[PBEsol] MgZnPb4Sn4Te10 in #6: mass density = 7.151 g/cm³, mean distance to the closest neighbouring atom = 2.995 Å, a-axis lattice constant = 7.622 Å, unit cell dimension b = 4.469 Å, unit-cell parameter c = 18.32 Å, angle between the a and c axes of the conventional cell = 96.73 deg
[r²SCAN] AlIn4NAs3Sb in #8: mass density = 5.616 g/cm³, mean distance to the closest neighbouring atom = 2.438 Å, a-axis lattice constant = 22.03 Å, unit cell dimension b = 4.051 Å, unit-cell parameter c = 5.812 Å, angle between the a and c axes of the conventional cell = 105.1 deg